Formula, Space group, System, Theory, Remark, Result
rhodium (Rh), No. 225, "suspended (110)-oriented film, 0.67 nm in thickness,, 5 layers of atoms, upper face decorated with ordered oxygen adatoms at an areal density of 9.8 nm⁻²", PBEsol on rescaled r2SCAN geometries, functionals differ widely on its moments, maximum magnetic moment per atomic site 0.00 μB
Ru, P63/mmc, "free-standing 0.7 nm thick (10-10) film, 6 atomic layers, both faces Ru-terminated and cut 0.78 Å above the next layer, with 8.7 Cl atoms/nm² adsorbed in an ordered layer on the top face", PBEsol on rescaled r2SCAN geometries, functionals differ widely on its moments, maximum magnetic moment per atomic site 0.00 μB
ruthenium aluminide (RuAl), No. 221, "suspended (110)-oriented film, 1.9 nm in thickness,, 9 layers of atoms, upper face decorated with ordered oxygen adatoms at an areal density of 7.9 nm⁻²", r2SCAN meta-GGA, "magnetic here, unlike the bulk, perhaps spuriously; functionals differ widely on its moments", maximum magnetic moment per atomic site 0.55 μB; min. on-site moment μ_min (negative if antiparallel to μ_max) -0.06 μB; Σμ_i over all atoms in the 19-atom cell 1.21 μB